Q: What does PBEsol give for SnGeP2 (space group I-42d)?
A: The DOS near EF (about ±0.2 eV) is 0.286 states/eV per atom.